Calculated properties

Q: What does SevenNet-0 (machine-learned potential) give for LaCu2Ge2 (space group I4/mmm)?
A: The volume is 18.4 Å³/atom.

Q: What does PET-OMAD-S (machine-learned potential) give for a neutral aluminum-on-titanium antisite (site 3 of 3) in tetragonal Al9Nb3Ti4 (space group P4/mmm) (vs. pure elements, 32 atoms/cell)?
A: The defect formation energy is 0.64 eV.

Task: estimate the DFT (PBE) result for substitutional gallium on the cadmium site in calcite-type cadmium(II) carbonate (25% Ga-doped).
Answer: lattice constant a 4.967 Å, lattice constant c 16.62 Å, mean distance from the doped site to its 6 nearest neighbours 2.253 Å and change in volume per atom -1.870 %

Q: What does DFT (PBE) give for substitutional nitrogen on the sulfur site (site 6 of 6) in trigonal ScLiS2 (space group P3m1) (on 1 of 18 sublattice sites)?
A: The lattice constant a is 3.916 Å, the lattice constant c is 19.69 Å, the mean distance from the doped site to its 3 nearest neighbours is 2.054 Å and the change in volume per atom is -3.856 %.

Q: What does r2SCAN+rVV10 give for Hf2Nb2Mo2C5 (space group Cm)?
A: The density of states within about 0.4 eV of the Fermi level is 0.336 states/eV per atom.

Q: What does TPSS give for δ-H4NBr (110) (5.6 Å thick layer)?
A: The calculated smallest direct gap is 4.101 eV.

Task: estimate the hybrid DFT (HSE06) result for a neutral Ge vacancy in GeSi7 (space group C2/m) (32-atom cell) (remark: doubtful: the cell, or its vacuum, may be too small for this result).
Answer: calculated widest gap near the Fermi level 1.024 eV and calculated gap between filled and empty levels 1.024 eV

Q: What does PET-OMat-S (machine-learned potential) give for cubic Zn8Ag5Cd3 (space group Pm-3m)?
A: The energy of formation is 0.01 eV/atom.

Task: estimate the HSE06@PBE result for monoclinic SnGe4Se2Te3 (010) (space group Cm) (6.2 Å thick layer).
Answer: electron affinity 4.09 eV

Task: estimate the r2SCAN+SOC result for rock-salt thallium monobromide (001) (space group Fm-3m) (16.9 Å thick layer).
Answer: electron affinity 3.17 eV

Q: What does DFT (PBE) give for substitutional silicon on the phosphorus site (site 5 of 5) in orthorhombic LiP5 (space group Pna21) (on 1 of 20 sublattice sites)?
A: The substitution energy is 1.33 eV.

Q: What does DFT (PBE) give for rock-salt silver monochloride (110) (space group Fm-3m) (15.4 Å thick layer)?
A: The calculated smallest direct gap is 0.956 eV.
In the lab, bulk AgCl (Fm-3m) shows a smallest direct gap of 5.15 eV (single crystal, direct transition at zone centre).